We ran PET-OMAD-S (machine-learned potential) on RuGe2 (space group C2/m) (at 10 GPa) (remark: without LO-TO splitting) and found that its highest-frequency Γ mode without LO–TO splitting is 365 1/cm.
When trigonal In₃Ga₅Se₅S₃ (space group P3m1) ((0001)-plane biaxial strain: +1.5%) is calculated with r2SCAN+D3(BJ) (remark: without LO-TO splitting), the highest-frequency Γ mode without LO–TO splitting is 311 1/cm.
When rhombohedral NbCr₂C₂ (space group R3̄m) is calculated with r²SCAN (remark: without LO-TO splitting), the highest-frequency Γ mode without LO–TO splitting is 607 1/cm.
We ran PBEsol on rhombohedral Au₂ZnSb (space group R3m) (remark: without LO-TO splitting) and found that its highest-frequency Γ mode without LO–TO splitting is 164 1/cm.